Computed values

| crystal | space group | case | method | WF [eV] |
|---|---|---|---|---|
| Ho3Ga5 | No. 63 | (111) slab | r²SCAN | 3.3 |